| crystal | symmetry | system | method | remark | result |
|---|---|---|---|---|---|
| GaMn2Nb | Fm-3m | on the lattice of MoMn2Ga | r2SCAN meta-GGA | - | Debye characteristic temperature from elastic data 383.8 K |
| Al2Br5Cl | Pm | - | evGW0@r2SCAN | doubtful: differences from other cells or methods may come from unequal k-meshes, smearings or other settings | calculated VBM–CBM gap 7.12 eV |